compound & space group & functional & remark & E − E(Imm2) [meV per atom] \\
\hline
zinc metasilicate ilmenite & - & PBEsol & - & -78.44 \\
hexagonal silicon carbide (SiC) & P6$_{3}$/mmc, no. 194 & r2SCAN & doubtful: it includes the strain energy of another functional's geometry & 166.5 \\
tetragonal ordered PbHf$_{0.5}$Ti$_{0.5}$O$_{3}$ & P4mm, no. 99 & WC & doubtful: it includes the strain energy of another functional's geometry & -7.25 \\
orthorhombic ordered Ba$_{0.5}$Ca$_{0.5}$ZrO$_{3}$ & Cmmm, no. 65 & MACE-MPA-0 (machine-learned potential) & - & 39.76 \\
rhombohedral Ca$_{3}$O$_{4}$Zn & R$\bar{3}$m, no. 166 & PBEsol & doubtful: it includes the strain energy of another functional's geometry & -80.92 \\